ordered In0.75Al0.25As (Amm2), (100) surface
functional: r2SCAN
surface energy: 0.61 J m-2

2H-GaAs, (10-10) surface
functional: r2SCAN
surface energy: 0.61 J m-2
observed: GaAs (F-43m): surface energy 0.76 J/m² (single crystal, (110) face, double cantilever beam)

TaNi (Pmma), (011) surface
functional: r2SCAN
surface energy: 2.55 J m-2

V3Ni10Al (C2/m), (001) surface
functional: r2SCAN
surface energy: 2.14 J m-2

CsDyTe4 (P4/nbm), (110) surface
functional: r2SCAN+rVV10
surface energy: 0.44 J m-2

Cr3Au2Si6 (Immm), (001) surface, no spin
functional: r2SCAN
surface energy: 0.97 J m-2

LaAlBr6 (P-1), (10-1) surface
functional: r2SCAN
remark: perhaps lowered by a distortion
surface energy: 0.09 J m-2

Ba2AgGaO4 (P4/mmm), (112) surface
functional: r2SCAN
surface energy: 0.80 J m-2

GdGa23B8N32 (P1), (10-2) surface
functional: r2SCAN
remark: may be polar
surface energy: 1.96 J m-2

Sr4AcAsSe4 (P4/nmm), (112) surface
functional: r2SCAN+rVV10
surface energy: 0.66 J m-2

Ba2NbO4 (I4/mmm), (001) surface
functional: r2SCAN+rVV10
surface energy: 0.64 J m-2

Li2Ag8Pb5Mg5S20 (I-4), (120) surface
functional: r2SCAN
surface energy: 0.42 J m-2

MnFe4Ga (P-1), (10-2) surface
functional: r2SCAN
surface energy: 2.05 J m-2

LuHf2Pt3Sn2Bi (C222_1), (001) surface
functional: r2SCAN
surface energy: 1.67 J m-2

α-quartz-type BeF2, (01-12) surface
functional: r2SCAN+rVV10
surface energy: 0.92 J m-2

LuY9Co8Al6 (Pm), (10-2) surface
functional: r2SCAN
surface energy: 1.17 J m-2

AlRhO3 (R3c), (01-12) surface
functional: r2SCAN
remark: may be polar
surface energy: 1.69 J m-2

Ti6N5 (C2/m), (131) surface
functional: r2SCAN
surface energy: 1.64 J m-2

PbSnNb2S4 (P-3m1), (0001) surface
functional: r2SCAN+rVV10
surface energy: 0.59 J m-2

Li2CdSiTe4 (I-4), (101) surface
functional: r2SCAN+rVV10
surface energy: 0.39 J m-2

AgAuTeS3 (P2_1/m), (10-2) surface
functional: r2SCAN
surface energy: 0.27 J m-2

pyrochlore Y2Hf2O7 (Fd-3m), (211) surface
functional: r2SCAN
surface energy: 1.86 J m-2

Ga2ZrSn4O13 (P2/m), (001) surface
functional: r2SCAN
remark: may be polar
surface energy: 1.27 J m-2

Rb2HfO3 (Cmcm), (100) surface
functional: r2SCAN
surface energy: 0.45 J m-2